Q: What does OFR2 give for Fe3Al (I4/mmm) (no spin) (remark: doubtful: it includes the strain energy of another functional's geometry)?
A: The total energy with respect to the ferromagnetically initialised solution is 401.3 meV per Fe atom.

Task: estimate the r2SCAN-L result for trigonal Fe2Ga2O5 (P-3m1) (ISPIN = 1) (remark: doubtful: it includes the strain energy of another functional's geometry).
Answer: total energy with respect to the ferromagnetically initialised solution 847.1 meV per Fe atom

Q: What does HSE give for monoclinic Fe3Au8 (C2/m) (opposite spins on successive (010) layers) (remark: doubtful: it includes the strain energy of another functional's geometry)?
A: The total energy with respect to the ferromagnetically initialised solution is 52.70 meV per Fe atom.

Task: estimate the DFT-LDA result for hexagonal FeAl5 (P-62m) (opposite spins on successive (0001) layers) (remark: doubtful: it includes the strain energy of another functional's geometry).
Answer: total energy with respect to the ferromagnetically initialised solution -1.10 meV per Fe atom